HSE06 on r2SCAN geometries predicts that an O atom (bonded to 3 Ga; 3.15 Å from the defect) at an O vacancy holding one H (charge +1; as H on metal; the missing O was bonded to 3 Ga and 1 Zn; nearest metals Ga at 2.1 Å, Zn at 2.2 Å, Ga at 2.4 Å, Ga at 2.5 Å and Ga at 3.1 Å) in InGaZnO₄ (amorphous, low density, 5.53 g/cm³) (remark: such values missed their lab check; a learned potential made the glass; the structure isn't a minimum in HSE06) has a ¹⁷O quadrupolar coupling constant C_Q of 5.67 MHz.